[LDA] rock-salt gallium nitride: energy relative to wurtzite = 354.1 meV atom⁻¹